First-principles data

Compound & Symmetry & Functional & Result \\
\hline
La2NiGe & Pnma & r2SCAN meta-GGA & nearest neighbours (Ni–Ge) 2.53 Å; nearest neighbours (La–Ni) 2.77 Å \\
BaMg11Zn & C2/m, monoclinic & r2SCAN meta-GGA & nearest neighbours (Mg–Zn) 2.88 Å; nearest neighbours (Mg–Mg) 2.89 Å; nearest neighbours (Ba–Mg) 3.71 Å \\
Ba2Ca3Si7 & P-62m, hexagonal & r2SCAN meta-GGA & nearest neighbours (Si–Si) 2.37 Å; nearest neighbours (Ca–Si) 3.07 Å; nearest neighbours (Ba–Si) 3.45 Å \\
CoAuZn5 & P4/mmm, tetragonal & r2SCAN meta-GGA & nearest neighbours (Co–Zn) 2.58 Å; nearest neighbours (Zn–Zn) 2.58 Å; nearest neighbours (Au–Zn) 2.66 Å \\
KSr2ScCl8 & P2/m, monoclinic & r2SCAN+rVV10 & nearest neighbours (Sc–Cl) 2.48 Å; nearest neighbours (Sr–Cl) 2.82 Å; nearest neighbours (K–Cl) 2.92 Å \\
C11H7N & P2_1, monoclinic & r2SCAN+rVV10 & nearest neighbours (C–H) 1.08 Å; nearest neighbours (C–N) 1.16 Å; nearest neighbours (C–C) 1.37 Å \\
YbIrF7 & P2_1, monoclinic & r2SCAN meta-GGA & nearest neighbours (Ir–F) 1.91 Å; nearest neighbours (Yb–F) 2.12 Å \\
Au5Zn4Sn & P4/mmm, tetragonal & r2SCAN meta-GGA & nearest neighbours (Au–Zn) 2.73 Å; nearest neighbours (Au–Sn) 3.08 Å \\
Pd2InAl & P4/mmm, tetragonal & r2SCAN meta-GGA & nearest neighbours (Pd–Al) 2.62 Å; nearest neighbours (Pd–In) 2.89 Å \\
NaRa2AmO6 & Fm-3m, cubic & r2SCAN meta-GGA & nearest neighbours (Am–O) 1.98 Å; nearest neighbours (Na–O) 2.33 Å; nearest neighbours (Ra–O) 3.05 Å \\
Sr3LaAl8 & R3m & r2SCAN meta-GGA & nearest neighbours (Al–Al) 2.88 Å; nearest neighbours (La–Al) 3.38 Å; nearest neighbours (Sr–Al) 3.39 Å \\
Hf6SnSb & Pm-3, cubic & r2SCAN meta-GGA & nearest neighbours (Hf–Hf) 2.77 Å; nearest neighbours (Hf–Sb) 3.11 Å; nearest neighbours (Hf–Sn) 3.11 Å \\
SrCaMgBi2 & Cmc2_1, orthorhombic & r2SCAN+rVV10 & nearest neighbours (Mg–Bi) 2.88 Å; nearest neighbours (Ca–Bi) 3.22 Å; nearest neighbours (Sr–Bi) 3.39 Å \\
Ba2PdPt2 & C2/c & r2SCAN meta-GGA & nearest neighbours (Pd–Pt) 2.73 Å; nearest neighbours (Ba–Pt) 3.13 Å \\
C24H12N2S2 & P-1 & r2SCAN+rVV10 & nearest neighbours (C–H) 1.08 Å; nearest neighbours (C–N) 1.16 Å; nearest neighbours (C–C) 1.37 Å; nearest neighbours (C–S) 1.69 Å \\
Pd2Cu3Zn4 & C2/m, monoclinic & r2SCAN meta-GGA & nearest neighbours (Cu–Zn) 2.55 Å; nearest neighbours (Pd–Zn) 2.59 Å \\
CdS6I2 & C2/m & r2SCAN+rVV10 & nearest neighbours (S–S) 2.07 Å; nearest neighbours (Cd–S) 2.76 Å; nearest neighbours (Cd–I) 2.94 Å \\
MnNi14Pt & Amm2, orthorhombic & r2SCAN meta-GGA & nearest neighbours (Ni–Ni) 2.44 Å; nearest neighbours (Mn–Ni) 2.50 Å; nearest neighbours (Ni–Pt) 2.50 Å \\
Ag6MoF12 & R-3, rhombohedral & r2SCAN meta-GGA & nearest neighbours (Mo–F) 1.89 Å; nearest neighbours (Ag–F) 2.20 Å \\
Zr4In2CO & P-3m1, trigonal & r2SCAN meta-GGA & nearest neighbours (Zr–C) 2.29 Å; nearest neighbours (Zr–O) 2.31 Å; nearest neighbours (Zr–In) 3.10 Å \\
Y2ZnSi & P2_1/m, monoclinic & r2SCAN meta-GGA & nearest neighbours (Zn–Si) 2.52 Å; nearest neighbours (Y–Si) 3.01 Å \\
CoSn4 & Fdd2, orthorhombic & r2SCAN meta-GGA & nearest neighbours (Co–Sn) 2.48 Å \\
Li2PbGeSe4 & I-42m, tetragonal & r2SCAN meta-GGA & nearest neighbours (Ge–Se) 2.36 Å; nearest neighbours (Li–Se) 2.57 Å; nearest neighbours (Pb–Se) 3.21 Å \\
Ga2Al & Cmmm, orthorhombic & r2SCAN meta-GGA & nearest neighbours (Ga–Al) 2.84 Å; nearest neighbours (Ga–Ga) 2.84 Å \\